First-principles data

DFT (r2SCAN) run on Si dangling bond (backed by two Si and one O) with B in place of the Si near the interface of SiO2 on Si0.75Ge0.25(001) strained to Si, 0.8 Å into the Si0.75Ge0.25 from interface 2 (remark: one site in one model; shallow levels aren't counted) finished: stable charge across the gap of Si0.75Ge0.25 = 0.00 e